Calculated properties

β-Si3N4(0001) with 6.0 × 10¹⁴ Si-H and 6.0 × 10¹⁴ NH cm⁻², etch step (*N)2(*NH)SiH + HF(g) + NH3(g) → (*N)2SiHF···*NH2 + NH3(g) (HF adding across the Si-N back bond (to *NH), with NH3 as the proton's relay), in-plane cell area of 1.50 nm²
functional: transition-state theory on HSE06-D3(BJ)//r2SCAN+rVV10 with a CCSD(T) cluster correction
remark: r2SCAN+rVV10 missed its lab check on barriers
log10 of the elementary-step rate constant in s⁻¹ from the adsorbed state at T = 25 °C: -9.0
log10 of the elementary-step rate constant in s⁻¹ from the adsorbed state at T = 250 °C: -0.4
log10 of the elementary-step rate constant in s⁻¹ from the adsorbed state at T = 600 °C: 4.2

otherwise H-covered Si(001)-2×1, reaction Sb(CH3)3(g) → Sb(CH3)2* + CH3* (dissociative adsorption) at neighbouring atoms of two dimers in one row (bare Si and bare Si), 2.36 nm² cell
functional: transition-state theory on HSE06-D3(BJ)//r2SCAN+rVV10
remark: r2SCAN+rVV10 missed its lab check on barriers
log10 k_ads→TS (k in s⁻¹) at 400 °C: 1.7
log10 k_ads→TS (k in s⁻¹) at 600 °C: 4.2
log10 k_ads→TS (k in s⁻¹) at 800 °C: 5.8
log10 k_ads→TS (k in s⁻¹) at 1000 °C: 6.9

OH-terminated a-SiO2, 4.1 OH/nm², etch step (*O)2Si(OH)2 + HF(g) + H2O(g) → (*O)SiF(OH)2 + *OH + H2O(g) (HF breaking the Si-O back bond, with H2O as the proton's relay), site with one Si atom initially bonded to four O atoms (1.60, 1.63, 1.64, 1.64 Å), 1.45 nm² surface cell
functional: transition-state theory on RPBE//r2SCAN+rVV10
remark: r2SCAN+rVV10 missed its lab check on barriers; one patch of a glass that a learned potential made; one site of one small amorphous model; the surface is metastable, as it has a lower form
log10 k_ads→TS (s⁻¹) at 25 °C, adsorbed state as reactant: -14.1
log10 k_ads→TS (s⁻¹) at 250 °C, adsorbed state as reactant: -3.2
log10 k_ads→TS (s⁻¹) at 600 °C, adsorbed state as reactant: 2.6

H/Si0.5Ge0.5(100)-(2×1) at a coverage of one H on each dimer atom, etch step (*Ge)(*Si)SiF2 + HF(g) + H2O(g) → (*Ge)SiF3 + *SiH + H2O(g) (HF breaking the Si-Si back bond, with H2O as the proton's relay; once the site has reacted with 1 HF), the Si whose 2.35 Å bond is severed, initially bonded to F (1.60, 1.61 Å), Si (2.35 Å) and Ge (2.39 Å), simulation cell of 1.22 nm²
functional: transition-state theory on r2SCAN+rVV10
remark: this method missed its lab check on barriers; a lower path may exist; one random arrangement of the alloy
log10 of the elementary-step rate constant in s⁻¹ from the adsorbed state at T = 25 °C: -8.0
log10 of the elementary-step rate constant in s⁻¹ from the adsorbed state at T = 250 °C: 0.0
log10 of the elementary-step rate constant in s⁻¹ from the adsorbed state at T = 600 °C: 4.1

clean Ge(111)-(2×2) with adatoms, reaction B(CH3)3(g) → B(CH3)2* + CH3* (dissociative adsorption; B(CH3)2 goes to the Ge rest atom and CH3 to the Ge adatom) at an adatom and the nearest rest atom (bare Ge and bare Ge), surface supercell of 1.66 nm²
functional: transition-state theory on HSE06-D3(BJ)//r2SCAN+rVV10
remark: r2SCAN+rVV10 missed its lab check on barriers
log10 k_ads→TS (k in s⁻¹) at 300 °C: 4.6
log10 k_ads→TS (k in s⁻¹) at 400 °C: 5.8
log10 k_ads→TS (k in s⁻¹) at 500 °C: 6.8

bare Ta(110), reaction NMe2* → MeN=CH2* + H* (ligand's decomposition on a metal; following HNMe2 → NMe2* + H), 1.23 nm² cell
functional: transition-state theory on RPBE//r2SCAN+rVV10
remark: the saddle may be that of another motion; the starting surface has a lower form
log10(k/s⁻¹) from the start of the reaction path at 100 °C: 11.1
log10(k/s⁻¹) from the start of the reaction path at 200 °C: 11.4
log10(k/s⁻¹) from the start of the reaction path at 300 °C: 11.6
log10(k/s⁻¹) from the start of the reaction path at 400 °C: 11.7

Ru(10-10) with 1.1 Cl/nm² on the terrace, etch step *RuCl3 + *Cl → RuCl4(g) (the Ru is an adatom, and takes Cl from the terrace), cell area 0.92 nm²
functional: transition-state theory on r2SCAN+rVV10
remark: not checked against measurements; r2SCAN+rVV10's magnetism here may be an artefact; the products lie above the transition state
log10 k for crossing the barrier at 25 °C (k in s⁻¹): 3.6
log10 k for crossing the barrier at 250 °C (k in s⁻¹): 7.5
log10 k for crossing the barrier at 600 °C (k in s⁻¹): 9.6

clean m-ZrO2(-111), etch step *OH + *OH → *O + H2O(g) (H2O forming from OH and a neighbouring OH; once the site has reacted with 2 HCl), cell area 1.33 nm²
functional: transition-state theory on HSE06-D3(BJ)//r2SCAN+rVV10
remark: not checked against measurements; the initial surface may have a lower form; the products lie above the transition state
log10 k for crossing the barrier at 25 °C (k in s⁻¹): -13.2
log10 k for crossing the barrier at 250 °C (k in s⁻¹): -1.8
log10 k for crossing the barrier at 600 °C (k in s⁻¹): 4.2

bare Cu(111) surface, reaction N2H4 → NH2* + NH2* (dissociative adsorption), surface supercell of 0.88 nm²
functional: transition-state theory on rev-vdW-DF2//r2SCAN+rVV10
remark: r2SCAN+rVV10 missed its lab check on barriers
log10 k_ads→TS (k in s⁻¹) at 300 °C: 7.4
log10 k_ads→TS (k in s⁻¹) at 400 °C: 8.4

hydroxylated monoclinic HfO2(-111), with 2.3 terminal OH and 2.3 bridging OH per nm², reaction O-H* + O-InMe2* → (O)2InMe* + CH4 (later ligand exchange; following O-H* + InMe3 → O-InMe2* + CH4; the grafted In is bonded to one O and one OH of the surface), 1.31 nm² cell
functional: transition-state theory on r2SCAN+rVV10
remark: this method missed its lab check on barriers
log₁₀ k at 100 °C (barrier crossing, k in s⁻¹): -6.6
log₁₀ k at 200 °C (barrier crossing, k in s⁻¹): -2.5
log₁₀ k at 300 °C (barrier crossing, k in s⁻¹): 0.3
log₁₀ k at 400 °C (barrier crossing, k in s⁻¹): 2.2

α-phase Al2O3(0001) surface after hydroxylation, with an areal density of bridging OH of 15.3 nm⁻², reaction O-H* + VCl4 → O-VCl3* + HCl (first ligand exchange), surface supercell of 1.37 nm²
functional: transition-state theory on r2SCAN+rVV10
remark: this method missed its lab check on barriers; other bonds change too
log10 k_ads→TS (k in s⁻¹) at 100 °C: -1.7
log10 k_ads→TS (k in s⁻¹) at 200 °C: 1.4
log10 k_ads→TS (k in s⁻¹) at 300 °C: 3.4
log10 k_ads→TS (k in s⁻¹) at 400 °C: 4.9

otherwise clean InP(110), reaction Ga(C2H5)2* → GaC2H5* + H* + C2H4(g) (β-hydride elimination; the group's β H atom goes to a surface In atom that is bonded to its site) at two bonded surface atoms (In-H and P-Ga(C2H5)2), 1.47 nm² cell
functional: transition-state theory on rev-vdW-DF2//r2SCAN+rVV10
remark: not checked against measurements; the products lie above the transition state
log10(k/s⁻¹) from the start of the reaction path at 400 °C: 1.5
log10(k/s⁻¹) from the start of the reaction path at 550 °C: 3.6
log10(k/s⁻¹) from the start of the reaction path at 700 °C: 5.1

otherwise bare InN(10-10), reaction NH2* → NH* + H* (decomposition of an adsorbed fragment; the group's H moves to a surface N atom that is three or more bonds from its site, and its N atom bonds to a surface In atom that is two bonds from its site) at two bonded surface atoms (In-NH2 and N-H), surface supercell of 1.61 nm²
functional: transition-state theory on HSE06-D3(BJ)//r2SCAN+rVV10
remark: r2SCAN+rVV10 missed its lab check on barriers; the surface rearranged as it relaxed
log10 k (k in s⁻¹) at 400 °C: 2.9
log10 k (k in s⁻¹) at 550 °C: 4.7
log10 k (k in s⁻¹) at 700 °C: 5.9

hydroxylated hexagonal La2O3(0001) surface with 10.0 OH/nm², reaction O-Ta(NtBu)(NEt2)2* + H2O → O-Ta(NtBu)(NEt2)(OH)* + HNEt2 (co-reactant's ligand exchange; following O-H* + Ta(NtBu)(NEt2)3 → O-Ta(NtBu)(NEt2)2* + HNEt2; the grafted Ta is bonded to one O and one OH of the surface), surface supercell of 1.20 nm²
functional: transition-state theory on rev-vdW-DF2//r2SCAN+rVV10
remark: r2SCAN+rVV10 missed its lab check on barriers; the barrier may be largely the molecule's release from another site; the products lie above the transition state
log10 k_ads→TS (k in s⁻¹) at 100 °C: 10.5
log10 k_ads→TS (k in s⁻¹) at 200 °C: 11.0
log10 k_ads→TS (k in s⁻¹) at 300 °C: 11.4
log10 k_ads→TS (k in s⁻¹) at 400 °C: 11.6

otherwise bare AlSb(110), reaction CH3* + H* → CH4(g) (recombinative desorption) at two bonded surface atoms (Al-CH3 and Sb-H), surface supercell of 1.61 nm²
functional: transition-state theory on r2SCAN+rVV10
remark: this method missed its lab check on barriers
log10 k (k in s⁻¹) at 400 °C: 3.9
log10 k (k in s⁻¹) at 550 °C: 5.5
log10 k (k in s⁻¹) at 700 °C: 6.6

otherwise clean GaN(10-10), strained by −1.5% in its plane, reaction CH3* + H* → CH4(g) (recombinative desorption) at two bonded surface atoms (Ga-CH3 and N-H), 1.28 nm² cell
functional: transition-state theory on ωB97M-V//r2SCAN+rVV10
remark: r2SCAN+rVV10 missed its lab check on barriers
log10 k (k in s⁻¹) at 700 °C: 0.2
log10 k (k in s⁻¹) at 900 °C: 2.4
log10 k (k in s⁻¹) at 1100 °C: 4.0

otherwise bare GaSb(110), reaction C2H5* + H* → C2H6(g) (recombinative desorption) at two bonded surface atoms (Ga-C2H5 and Sb-H), surface supercell of 1.58 nm²
functional: transition-state theory on r2SCAN+rVV10
remark: this method missed its lab check on barriers
log10 k (k in s⁻¹) at 400 °C: 3.6
log10 k (k in s⁻¹) at 550 °C: 5.3
log10 k (k in s⁻¹) at 700 °C: 6.4

TiN(111), with a full layer of NH in the places of the next N, reaction N-TiCl3* + N2H4 → N-TiCl2(NHNH2)* + HCl (co-reactant's ligand exchange; following N-H* + TiCl4 → N-TiCl3* + HCl; the grafted Ti is bonded to one N and two NH of the surface), 0.93 nm² cell
functional: transition-state theory on RPBE//r2SCAN+rVV10
remark: r2SCAN+rVV10 missed its lab check on barriers
log10 k_ads→TS (k in s⁻¹) at 400 °C: 3.5